PET-OMAD-S (machine-learned potential) run on orthorhombic GeSiO4 (Cmmm), (100) biaxial strain, ε = -1% finished: volume per atom = 8.5 Å³ per atom
r2SCAN meta-GGA run on rhombohedral perovskite BiAlO3, (0001) biaxial strain, ε = -0.75% finished: electron effective mass = 0.37 m_e